| crystal | system | method | remark | result |
|---|---|---|---|---|
| CuAu-type InGaAs2 | point defect Cu_Ga, In and Ga in alternate (001) planes (the real alloy is mostly random), charge -2, atom: In with 4 As at 2.59 to 2.65 Å, 4.1 Å from the defect | DFT (r2SCAN) | - | Bader charge of In (ground state) 0.69 e; change in the Bader charge of In (from the perfect crystal) -0.02 e |
| a-SiO2 with a low mass density | reaction Si-O + HF → Si-F + H-O of one molecule with one Si-O bond, for one representative 1.61 Å Si–O bond, attacked Si coordinated by 4 O, leaving O by 2 Si, Si–O–Si angle 146° | PBE0-D3(BJ) on r2SCAN+rVV10 geometries | the glass is a bond-switching model | calculated gap of the cell at Γ (before the molecule comes) 8.24 eV; calculated gap of the cell at Γ (with the molecule beside it, before it reacts) 8.23 eV |
| Mo (110), bare | reaction HfCl4 → HfCl3* + Cl* at a full inhibitor layer of (dimethylamino)trimethylsilane (bound by SiMe3(NMe2) → SiC5H14N* + ½ H2; 2.0 per nm²), less one molecule per cell,, supercell area of 1.54 nm² | r2SCAN+rVV10 | - | Bader charge of the reacting Mo atom at the transition state 0.04 e; Bader charge of the reacting Hf atom at the transition state 1.78 e; Bader charge of the reacting Cl atom at the transition state -0.69 e |
| amorphous phase of In-Ga-Zn-O with 1:1:2 cation stoichiometry | Zn atom (bonded to 4 O; 3.13 Å from the defect) at interstitial H (charge +1; as a hydroxyl; nearest metals Zn at 2.2 Å, Zn at 2.4 Å, Zn at 2.5 Å, Ga at 2.5 Å and In at 2.7 Å) | HSE06 on r2SCAN geometries | such values missed their lab check; a learned potential made the glass | quadrupole coupling C_Q of ⁶⁷Zn 19.7 MHz |